Computed values

* rock-salt SrTe in Fm-3m, no. 225: PET-OMat-S (machine-learned potential) average κ_L at room temperature 7.886 W/mK, orientation-averaged phonon thermal conductivity at room temperature for isotopically pure material 8.130 W/mK
* zinc-blende AlP: DFT (PBEsol) average κ_L at room temperature 84.80 W/mK, orientation-averaged phonon thermal conductivity at room temperature for isotopically pure material 84.80 W/mK [experiment: thermal conductivity 0.9 W/(cm K) (300 K)]
* BLiO4Si in I-4, no. 82, at 10 GPa: PET-OMat-S (machine-learned potential) average κ_L at room temperature 34.92 W/mK, lattice thermal conductivity perpendicular to the c axis at room temperature 34.98 W/mK, phonon thermal conductivity along the c-axis at room temperature 34.81 W/mK, orientation-averaged phonon thermal conductivity at room temperature for isotopically pure material 35.71 W/mK
* RbS2Y in R-3m, no. 166: PET-OMAD-S (machine-learned potential) average κ_L at room temperature 4.115 W/mK, lattice thermal conductivity perpendicular to the c axis at room temperature 4.672 W/mK, phonon thermal conductivity along the c-axis at room temperature 3.002 W/mK, orientation-averaged phonon thermal conductivity at room temperature for isotopically pure material 4.151 W/mK